* wurtzite AlN, $\mathrm{Sb_{N}}$, charge +3, spin 3/2, about C3v symmetry, nucleus: N with 4 Al at 1.87 to 1.93 Å, 2.93 Å from the atom with the most spin, mean of 3 alike: PBEsol on HSE06 geometries (remark: the ground state is unsure) ¹⁴N isotropic hyperfine coupling constant 5.28 MHz, axial part b of the ¹⁴N hyperfine interaction (A∥ = a$_{iso}$ + 2b) 2.30 MHz, quadrupolar coupling constant C$_{Q}$ for nitrogen-14 -0.47 MHz, Voronoi spin population of the atom 0.139 electrons
* wurtzite GaN (P6$_{3}$mc), $\mathrm{Cd_{Ga}}$-$\mathrm{Mn_{Ga}}$ pair, charge 0, spin 3/2, about Cs symmetry, nucleus: N with 1 Mn at 1.79 Å, 2 Ga at 1.96 Å and 1 Cd at 2.26 Å, 1.79 Å from the atom with the most spin: hybrid DFT (HSE06) ¹⁴N isotropic hyperfine coupling constant -4.96 MHz, axial part b of the ¹⁴N hyperfine interaction (A∥ = a$_{iso}$ + 2b) -1.87 MHz, quadrupolar coupling constant C$_{Q}$ for nitrogen-14 1.28 MHz, asymmetry parameter η 0.41, Voronoi spin population of the atom -0.121 electrons, integrated s spin density inside the atomic PAW sphere -0.008 electrons
* BN (F-43m), S on N's site next to a vacancy of B, charge -1, spin 1/2, about C3v symmetry, nucleus: N with 4 B at 1.57 Å, 2.87 Å from the atom with the most spin, mean of 3 alike: DD-PBE0 on HSE06 geometries ¹⁴N isotropic hyperfine coupling constant 4.03 MHz, axial part b of the ¹⁴N hyperfine interaction (A∥ = a$_{iso}$ + 2b) 1.09 MHz, quadrupolar coupling constant C$_{Q}$ for nitrogen-14 0.21 MHz, Voronoi spin population of the atom 0.018 electrons